When the CHI<sub>2</sub>(CN) structure is calculated with VASP (PBE-TS), the lattice energy is 75.3 kJ/mol and the molar volume is 86.5 cm³/mol.
When the SiHFClI structure is calculated with our DFT code (PBE-D3), the lattice energy is 48.3 kJ/mol, the molar volume is 75.1 cm³/mol and the density is 2.80 g/cm³.